CoCuAl2 (P4/mmm) was studied in SevenNet-0 (machine-learned potential), where its mean atomic volume equals 12.6 A^3/atom.
Within GFN1-xTB (tight binding), SnGeSi8C10 (Pm) (under +5.4% shear between [001] and [010]) is found to have a hole effective mass mh* harmonically averaged over directions of 1.335 m_e, an elastic strain energy of 10.69 meV/atom and a shearing stress of 5.483 GPa.